DFT results

formula & symmetry & functional & result \\
\hline
Sc8PdIn3 & P63mc & DFT (r2SCAN) & per-atom electron population of the occupied Sc(3d) states 1.8; mean energy of the filled scandium 3d states measured from the Fermi level -1.48 eV; per-atom electron population of the occupied Pd(4d) states 9.2; mean energy of the filled palladium 4d states measured from the Fermi level -3.87 eV; per-atom electron population of the occupied In(5s) states 1.3; mean energy of the filled indium 5s states measured from the Fermi level -6.05 eV \\
Al$_9$Ga$_4$Sc$_{11}$ & Cmmm, orthorhombic & DFT (r2SCAN) & per-atom electron population of the occupied Al(3p) states 2.3; mean energy of the filled aluminum 3p states measured from the Fermi level -2.82 eV \\
TiNbCo2 & P4/mmm & DFT (r2SCAN) & per-atom electron population of the occupied Ti(3d) states 2.9; mean energy of the filled titanium 3d states measured from the Fermi level -2.18 eV; per-atom electron population of the occupied Nb(4d) states 4.4; mean energy of the filled niobium 4d states measured from the Fermi level -2.44 eV; per-atom electron population of the occupied Co(3d) states 7.7; mean energy of the filled cobalt 3d states measured from the Fermi level -2.59 eV \\
CCl$_3$Gd$_3$ & I4$_1$32, cubic & DFT (r2SCAN) & per-atom electron population of the occupied Cl(3p) states 5.3; mean energy of the filled chlorine 3p states measured from the Fermi level -6.59 eV \\
C$_5$H$_7$N$_3$OS$_2$ & P-1, triclinic & r2SCAN+rVV10 & per-atom electron population of the occupied N(2p) states 3.4; VBM-referenced center of mass of the occupied N 2p partial DOS -5.14 eV; per-atom electron population of the occupied S(3p) states 3.8; VBM-referenced center of mass of the occupied S 3p partial DOS -3.74 eV \\
Co$_5$RuZr$_6$ & Cmmm, orthorhombic & DFT (r2SCAN) & per-atom electron population of the occupied Zr(4d) states 3.1; mean energy of the filled zirconium 4d states measured from the Fermi level -2.42 eV; per-atom electron population of the occupied Co(3d) states 7.8; mean energy of the filled cobalt 3d states measured from the Fermi level -2.40 eV; per-atom electron population of the occupied Ru(4d) states 7.4; mean energy of the filled ruthenium 4d states measured from the Fermi level -2.71 eV \\
NaNbO$_2$ & P6$_3$/mmc, hexagonal & DFT (r2SCAN) & per-atom electron population of the occupied Nb(4d) states 3.3; VBM-referenced center of mass of the occupied Nb 4d partial DOS -3.80 eV; per-atom electron population of the occupied O(2p) states 5.0; VBM-referenced center of mass of the occupied O 2p partial DOS -5.67 eV \\
RbTlUCl6 & P-31c & r2SCAN+U & per-atom electron population of the occupied Rb(4p) states 6.0; VBM-referenced center of mass of the occupied Rb 4p partial DOS -9.84 eV; per-atom electron population of the occupied Tl(6s) states 2.0; VBM-referenced center of mass of the occupied Tl 6s partial DOS -3.48 eV; per-atom electron population of the occupied Tl(6p) states 0.6; per-atom electron population of the occupied U(6d) states 2.1 \\
C$_{13}$H$_{13}$FN$_2$OS & P-1, triclinic & r2SCAN+rVV10 & per-atom electron population of the occupied N(2p) states 3.5; VBM-referenced center of mass of the occupied N 2p partial DOS -5.91 eV; per-atom electron population of the occupied S(3p) states 4.4; VBM-referenced center of mass of the occupied S 3p partial DOS -1.26 eV; per-atom electron population of the occupied F(2p) states 5.2; VBM-referenced center of mass of the occupied F 2p partial DOS -6.14 eV \\
Cs$_2$Se$_8$Sn$_3$Zn & P2$_1$2$_1$2$_1$, orthorhombic & r2SCAN+rVV10 & per-atom electron population of the occupied Cs(5p) states 6.0; VBM-referenced center of mass of the occupied Cs 5p partial DOS -7.77 eV; per-atom electron population of the occupied Zn(3d) states 10; VBM-referenced center of mass of the occupied Zn 3d partial DOS -5.85 eV; per-atom electron population of the occupied Sn(5s) states 1.3; VBM-referenced center of mass of the occupied Sn 5s partial DOS -7.67 eV \\
Cl$_6$In$_3$Y & P2$_1$/c, monoclinic & r2SCAN+rVV10 & per-atom electron population of the occupied Y(4d) states 1.6; per-atom electron population of the occupied In(5s) states 1.9; VBM-referenced center of mass of the occupied In 5s partial DOS -2.06 eV; per-atom electron population of the occupied In(5p) states 0.8; per-atom electron population of the occupied Cl(3p) states 5.4; VBM-referenced center of mass of the occupied Cl 3p partial DOS -2.81 eV \\
Ho$_4$S$_4$Te$_3$ & C2/m, monoclinic & r2SCAN+rVV10 & per-atom electron population of the occupied Ho(5d) states 1.9; per-atom electron population of the occupied Te(5s) states 1.8; VBM-referenced center of mass of the occupied Te 5s partial DOS -10.29 eV; per-atom electron population of the occupied Te(5p) states 4.4; VBM-referenced center of mass of the occupied Te 5p partial DOS -1.86 eV; per-atom electron population of the occupied S(3p) states 4.7 \\